Simulation summary

When Co(iPr-dad) adsorbed on Co/Si-terminated CoSi(100) precovered with 15.4 Si per nm² (1.56 nm² cell, iPr-dad: 1,4-diisopropyl-1,4-diazabutadiene) is calculated with rev-vdW-DF2 (remark: the surface itself rearranges; the layer rearranges into a higher form than its reference, and a lower one may exist; the layer is metastable), the closest Co(ads)–Si(surf) contact is 2.27 Å, the shortest bond from adsorbate Co to surface Co is 2.77 Å, the closest N(ads)–Si(surf) contact is 1.73 Å, the closest C(ads)–Si(surf) contact is 2.42 Å, the longest C–C bond in the adsorbed species is 1.53 Å and the longest C-N bond length in the adsorbate is 1.47 Å.